DFT results

At the GGA-PBEsol level, tetragonal NiCoSi<sub>4</sub> [#123] shows a DOS within ~0.4 eV of E<sub>F</sub> of 0.202 states/eV per atom. According to r2SCAN+SOC, Hf substituting for Y in YAuGe [Cmc21] (1 in 8) has a DOS within ~0.4 eV of E<sub>F</sub> of 0.256 states/eV per atom. At the GGA-PBE level, orthorhombic Ti<sub>4</sub>NbZrHf<sub>2</sub>Si<sub>8</sub> [#25] shows a DOS within ~0.4 eV of E<sub>F</sub> of 0.573 states/eV per atom. According to GGA-PBE, Zr at the Hf position in orthorhombic NbHfC<sub>2</sub> [#47] (biaxially strained by +0.8% in the (100) plane ({110} in cubic notation), substituted fraction 1/8) has a DOS within ~0.4 eV of E<sub>F</sub> of 0.288 states/eV per atom. According to GGA-PBEsol, trigonal Au<sub>5</sub>Ag<sub>9</sub> [#156] (remark: doubtful) has a DOS within ~0.4 eV of E<sub>F</sub> of 0.281 states/eV per atom. At the vdW-DF-cx level, orthorhombic ZnCuMg [#74] shows a DOS within ~0.4 eV of E<sub>F</sub> of 0.255 states/eV per atom. According to SCAN, a neutral Ag-on-Pb antisite in Ag5Pb2O6 [P-31m] (26-atom cell) has a DOS within ~0.4 eV of E<sub>F</sub> of 0.189 states/eV per atom. According to GGA-PBE, Cu at the Pt position in monoclinic PdPtGeSi [#11] (with 25% copper) has a DOS within ~0.4 eV of E<sub>F</sub> of 0.302 states/eV per atom. At the GGA-PBE level, cubic Si<sub>4</sub>Ge<sub>3</sub>C [#215] shows a DOS within ~0.4 eV of E<sub>F</sub> of 0.097 states/eV per atom and a formation energy referenced to the F-43m phases of SiC and SiGe of 268.1 meV atom⁻¹. According to GGA-PBEsol, hexagonal PbTaS<sub>2</sub> [#194] has a DOS within ~0.4 eV of E<sub>F</sub> of 0.298 states/eV per atom. According to GGA-PBE, Al at the Si position (site 3 of 3) in trigonal TaSiC<sub>2</sub> [#156] (with 11.1% aluminum) has a DOS within ~0.4 eV of E<sub>F</sub> of 0.335 states/eV per atom. According to GGA-PBE, As at the Se position in trigonal PtSeTe [#156] (1 in every 9 substituted) (remark: doubtful) has a DOS within ~0.4 eV of E<sub>F</sub> of 0.298 states/eV per atom.